## F/HfN(100) with 29.4 F atoms nm⁻² adsorbed on the originally clean surface, surface area of 0.81 nm² per cell
r2SCAN+rVV10 results
remark: a rebuilt layer, which a real surface needn't reach; from a provisional projection; the slab may be too thin
mean F-Hf ICOHP (added F bonded to 2 Hf): -4.08 eV
mean F-Hf bond order ICOBI (added F bonded to 2 Hf): 0.41

## gaseous PH2(vinyl), name: vinylphosphine
binary-encounter-Bethe (BEB) theory on G0W0 levels//ωB97X-D3(BJ) results
remark: not checked against measurements
electron energy at the peak of the ionization cross section: 66 eV

## surface reaction (CH3)2NNH2(ads) → N(CH3)2(ads) + NH2(ads) on C2H5-covered Ru(0001) (4.9 C2H5 per nm²), in-plane cell area 1.02 nm²
RPBE//rev-vdW-DF2 results
remark: the layer has a lower arrangement that the search missed; the barrier may be too high, as the path starts above the reactants' lowest state; the search may have missed a lower arrangement of the layer; the reactant is unbound in this method, so this means little
activation barrier from the adsorbed reactant: 1.12 eV

## a-SiOₓ, x = 1.75, with a single La interstitial, +1 charge state, Fermi level at the middle of the gap, averaged over supercells using the most stable site in each
r²SCAN results
remark: not checked against measurements; the glass is a bond-switching model
solution energy (against bulk La): -0.90 eV
solution energy (against a free La atom): -4.83 eV

## amorphous InGaZnO4 capped with amorphous SiO2 (model no. 2), In atom (bonded to 6 O at 2.05 to 2.33 Å; 4.0 Å from the defect's centre; 1.7 Å into the amorphous InGaZnO4 from the interface) at N on O's site with added H (charge +5; spin moment 1 μB; 0.9 Å into the amorphous InGaZnO4 from the interface) in a stack
r2SCAN ΔSCF on HSE06 geometries results
remark: atoms' shifts narrowly missed their lab check; one small model of the interface; the mean of any spin-split line; includes a wider rearrangement of the stack; an unsure alignment; atoms move off their sites
core-level In 3d binding-energy shift (relative to the mean line inside the amorphous InGaZnO4 without the defect): 1.22 eV

## CuAl2 (space group I4/mcm), C16 structure, in shear on (011) along [11-1], other stresses relaxed
r²SCAN results
lowest phonon frequency (over a small supercell's wavevectors without the translations, negative if imaginary, at 21% shear strain): 1.22 THz

## complex of one oxygen vacancy and 2 hydrogen atoms near the a-ZrO2/a-SiO2 interface, distance from interface 1 into the amorphous ZrO2: 1.2 Å
TASK results
remark: one site in one model; the same calculation in HSE06 missed its lab check
transition level above valence band of amorphous ZrO2 (+2/0): 2.89 eV

## cubic ordered Mg0.125Zn0.875Se (space group F-43m, no. 216), chromium incorporated on the magnesium sublattice (Cr_{Mg}), ordered alloy
HSE06 results
remark: this method missed its lab check
highest stable charge: 1 e
lowest stable charge: -1 e

## hawleyite (cadmium sulfide), gadolinium incorporated on the cadmium sublattice (Gd_{Cd}), μi = μi(pure element) for every species
r2SCAN with HSE06 band edges results
remark: the guest's 4f shell is frozen; not checked against measurements
formation energy with Fermi level in mid gap: -3.36 eV
most stable charge with Fermi level in mid gap: 1 e

## amorphous InZnO_x (In/Zn = 1/2), O atom (bonded to 2 In and 2 Zn at 1.95 to 2.39 Å), defect-free, melt-quenched sample 6
r2SCAN with semicore states results
remark: such values missed their lab check; a learned potential made the glass
quadrupole coupling C_Q of ¹⁷O: 2.64 MHz

## m-zirconia, chlorine-gallium pair (Cl_{O}–Ga_{Zr}), charge -1, spin 1/2, on the O site with 3 Zr at a mean 2.09 Å, about C1 symmetry, nucleus: Zr with 7 O at 2.05 to 2.30 Å, 5.64 Å from the atom with the most spin
DD-PBE0 on HSE06 geometries results
remark: this charge is never the stable one
net spin on the atom (in its Voronoi cell): 0.007 electrons

## SnF4 (001), reaction SnBr2* + F* + SiBr4(g) → SnBr3* + SiFBr3(g) at a top Sn atom (originally bonded to 6 F), surface area of 1.65 nm² per cell
ωB97M-V//r2SCAN+rVV10 results
remark: not checked against measurements; a state may be metastable
reaction energy of the ligand's uptake: -0.14 eV

## polar orthorhombic (Pca21) Hf0.75Zr0.25O2 with Ga on 12.5% of the cation sites and compensating vacancies on 3.12% of the O sites, stress-free, one quasi-random Hf21Zr7Ga4O62 cell
r2SCAN+rVV10 results
density: 8.857 g/cm³
effective polar phonon frequency: 291 cm-1

## zinc-blende indium phosphide, cadmium-phosphorus pair (Cd_{In}–P_{In}), charge state +1, Cs symmetry
r²SCAN results
remark: further local modes may be missing
mean distance from P to 4 P neighbours (for the defect's P, 64-site cell, one k-point): 2.260 Å
net spin moment: 0 μB

## nickel replacing one silicon atom in the topmost atomic plane of the cobalt/silicon-terminated (110) surface of CoSi2, optimized geometry has Ni off its nominal site
BEEF-vdW on rescaled rev-vdW-DF2 geometries results
remark: the same calculation in rev-vdW-DF2 missed its lab check on pure metals; metastable, as the impurity lies lower away from the site
substitution energy (Ni taken from ferromagnetic solid Ni, Si returned to solid Si): 0.33 eV
segregation energy (from the like site 3.8 Å deep, negative if this site is favored): -0.60 eV

## SiO2 on Si0.75Ge0.25(001) strained to Si, Si atom (bonded to 1 H at 1.47 Å, 2 O at 1.62 to 1.76 Å and 1 Si at 2.31 Å; bonded to the added H; 0.2 Å into the Si0.75Ge0.25 from the interface) at interstitial H (charge +1; 0.4 Å into the amorphous SiO2 from the interface) in a stack
HSE06 results
remark: one small model of the interface; the alloy is an ordered stand-in; includes a wider rearrangement of the stack
intrinsic-atomic-orbital (IAO) charge of Si (ground state): 1.07 e

## interstitial Ir in amorphous HfAl2O5, mean over the most stable site of each cell
HSE06 on r2SCAN geometries results
remark: not checked against measurements; a learned potential made the glass
transition level above valence band (+3/+2): 1.71 eV
transition level above valence band (+2/+1): 2.44 eV
transition level above valence band (+1/-1): 3.97 eV

## non-crystalline Si2N2O, reaction Si-O + H2S → Si-SH + H-O of one molecule with one Si-O bond, representative scissile bond of 1.64 Å, attacked Si center bearing 1 O and 3 N, departing O 2-fold coordinated by Si with a bond angle of 133°
r2SCAN on r2SCAN+rVV10 geometries results
remark: not checked against measurements; a learned potential made the glass; other bonds change too
energy of the molecule beside the bond before it reacts (relative to the free gas and the empty glass): 2.06 eV

## InGaZnO4 (amorphous, quench rate = 3 K/ps), O atom (of a hydroxyl; neighbours Zn at 2.01 Å (which has 4 O), Zn at 2.03 Å (4 O), In at 2.19 Å (6 O); H at 1.004 Å; 1.0 Å from the defect) at interstitial H (charge +1; as a hydroxyl; nearest metals Zn at 2.4 Å, Zn at 2.4 Å, In at 2.6 Å, Zn at 2.7 Å and In at 2.9 Å)
LAK with a full core hole on r2SCAN geometries results
remark: such values missed their lab check; a learned potential made the glass
shift of the onset of the O K-edge absorption (relative to the same atom without the defect): 1.57 eV
shift of the centroid of the O K-edge absorption (relative to the same atom without the defect): 0.93 eV

## amorphous In-Ga-Zn oxide (In:Ga:Zn = 3:2:1), O atom (bonded to 3 In and 1 Zn; 2.90 Å from the defect) at an O vacancy holding one H (charge -1; as H on metal; the missing O was bonded to 2 In and 1 Ga; nearest metals Ga at 1.9 Å, In at 2.3 Å, In at 2.3 Å, In at 3.3 Å and In at 3.5 Å)
HSE06 on r2SCAN geometries results
remark: such values missed their lab check; a learned potential made the glass; it may ionize in a larger cell; metals trap two of the electrons, and in HSE06 such forms are almost never as stable as charge +1
quadrupole coupling C_Q of ¹⁷O: -3.58 MHz

## CH substituting for Se in freestanding single-layer GaSe
rev-vdW-DF2 results
remark: not checked against measurements
formation energy when neutral (from graphite, H2 gas and solid Se): 2.78 eV

## gaseous CoH(CH2CHCH2)I(CO)2
ωB97X-D3(BJ) results
remark: a species has a lower, rearranged form
dipole moment: 5.07 D

## reaction Ir(EtCp)(chd)* → Ir(cyclo[CH2CHCHCHCHCH])(EtCp)* + H* on Ir(111) precovered with 5.6 NH per nm², 1.61 nm² cell, chd: 1,3-cyclohexadiene
RPBE//rev-vdW-DF2 results
remark: counts from the reactant's rearranged layer; the search may have missed a lower arrangement of the layer; it binds differently on the clean surface
energy of the transition state less that on the clean surface, both relative to the gas: 1.32 eV

## hydroxylated α-Al2O3(0001) (15.3 bridging OH/nm²), band of the O-H stretch of weakly hydrogen-bonded OH bonded to two Al (one mode per cell) at the reacting site after the step O-SiMe3* + TiCl4 → O-TiCl3* + SiMe3Cl (earlier: SiMe3(NMe2) binds at O-H and loses NMe2 as HNMe2), in-plane cell area of 1.4 nm²
r2SCAN+rVV10 results
remark: the product may have lower forms
mean length of the stretching bonds: 0.968 Å
Cartesian force constant between the bond's two atoms (along the bond): 46.2 eV/Å²
hydrogen-bond length from H to Cl: 2.39 Å

## cubic Mo3Al (space group Pm-3n, no. 223), carbon at an interstitial site (C_{i}), most favorable position, C surrounded by 4 Mo and 2 Al atoms, supplied by CH4 decomposition with H2 evolution
PBEsol on rescaled r2SCAN geometries results
remark: not checked against measurements
solution energy (without zero-point energy): 3.84 eV
solution energy (with zero-point energy from r2SCAN): 3.29 eV

## AbC BcA-stacked parallel CdCl2 bilayer, registry given bottom first, anions in caps
r2SCAN+rVV10 results
remark: not checked against measurements
energy relative to AbC AbC stacking: -3.02 meV per unit cell

## layered hexagonal (held flat) AlN with C on 2.08% of the anion sites and O on 2.08% of the anion sites, Al48CN46O supercell, zero stress
HSE06 on r2SCAN+rVV10 geometries results
remark: not checked against measurements
highest filled level relative to the wurtzite phase's (aligned at the anions): 0.79 eV
lowest empty level relative to the wurtzite phase's (aligned at the anions): 0.33 eV

## Si0.5Ge0.5(100)-2×1 with one H saturating the dangling bond of each dimer atom, etch step (*Ge)(*Si)(*SiH)GeF + HF(g) → (*Ge)(*Si)GeF2 + *SiH2 (HF breaking the Ge-Si dimer bond), bond cleavage at the Ge initially bound to F (1.77 Å), Si (2.40 Å), Si (2.46 Å) and Ge (2.44 Å), the broken bond being 2.46 Å long, 1.22 nm² cell
transition-state theory on r2SCAN+rVV10 results
remark: this method missed its lab check on barriers; one random arrangement of the alloy
log10 of the rate of crossing the barrier in s⁻¹ (from the gas at 1 Torr, per free site, 25 °C): -13.8
log10 of the rate of crossing the barrier in s⁻¹ (from the gas at 1 Torr, per free site, 250 °C): -6.5
log10 of the rate of crossing the barrier in s⁻¹ (from the gas at 1 Torr, per free site, 600 °C): -2.6
log10 of the rate constant of crossing the barrier in s⁻¹ (from the adsorbed state, 25 °C): -13.1
log10 of the rate constant of crossing the barrier in s⁻¹ (from the adsorbed state, 250 °C): -2.0
log10 of the rate constant of crossing the barrier in s⁻¹ (from the adsorbed state, 600 °C): 3.9

## model 2 of the SiO2/Si(001) interface, Si dangling bond (backed by three Si, a centre of the Pb family) near the interface, 1.1 Å into the Si from interface 1, total charge 0, reaction: Si-H → bare Si + H in a nearby bond
r²SCAN results
remark: one path at one site in one model; the same calculation in HSE06 missed its lab check
forward barrier: 2.55 eV
reverse barrier: 0.67 eV
reaction energy (final less initial state): 1.89 eV

## amorphous InGaO_x (In/Ga = 1/1), O atom (bonded to 2 In and 1 Ga; 3.85 Å from the defect) at an O vacancy (charge +2; the missing O was bonded to 2 In and 2 Ga; nearest metals Ga at 2.0 Å, Ga at 2.1 Å, In at 2.4 Å, In at 2.5 Å and Ga at 3.2 Å)
HSE06 on r2SCAN geometries results
remark: such values missed their lab check; a learned potential made the glass
quadrupole coupling C_Q of ¹⁷O: 5.12 MHz

## clean InAs (110), neutral Te atom on As's site, A = 1.57 nm² per surface cell
r2SCAN+rVV10 results
mean length of the Te atom's bonds to the host (in the top atomic layer): 2.87 Å
mean length of the Te atom's bonds to the host (in the second atomic layer): 2.89 Å
mean length of the Te atom's bonds to the host (in the third atomic layer): 2.90 Å
mean length of the Te atom's bonds to the host (in the fourth atomic layer): 2.88 Å
mean length of the Te atom's bonds to the host (in the sixth atomic layer): 2.88 Å

## the reaction NiCp2* → Ni(Cp)* + (Cp)* on Ni/Si-terminated NiSi(111) precovered with 2.6 N(CH3)2 per nm², 1.54 nm² cell
harmonic transition-state theory on rev-vdW-DF2 results
remark: this method missed its lab check on clean surfaces' barriers; any barrier to entering the layer is left out; only an estimate, as no saddle converged; may be too fast, as any rise to the separated fragments isn't counted
log10 of the reaction probability per collision from the gas (300 °C, if the layer doesn't block it): -7.8